We ran DFT-PBEsol on CeIrSb(0 1 0) (#62) (t_film = 6.8 Å) and found that its IP is 3.63 eV.

When the (001) surface of AgPbAsS3 (P21/c) (10.9 Å film) is calculated with SCAN, the IP is 5.64 eV.